Calculated properties

When TiIr2NbO8 (Cmmm) (at 12 GPa) is calculated with r2SCAN, the lattice constant a is 6.398 Å, the lattice constant b is 6.417 Å, the lattice constant c is 6.180 Å, the density is 8.551 g/cm³, the mean distance to the nearest neighbour is 1.959 Å and the shortest distance from Ti to its first shell of neighbours is 1.930 Å.
When SnGeO4 (I4_1md) (+1.5% (001) biaxial strain) is calculated with revPBE+D3, the hole mass (harmonic mean over directions) is 1.503 m_e, the energy relative to the unstrained cell is 3.944 meV/atom and the mean in-plane stress, positive in tension is 3.566 GPa.
In experiments on unstrained BaSnO3 (cubic perovskite, Pm-3m), the smallest direct gap is 3.5 eV (approximate). When cubic barium tin oxide (Pm-3m) (+3% (111) biaxial strain) is calculated with PBEsol (remark: doubtful: the gap is so narrow that the bands may be crossed or inverted), the computed smallest direct gap is 0.522 eV.
When InGaPAs (Pmm2) is calculated with LDA, the elastic Debye temperature is 317.4 K.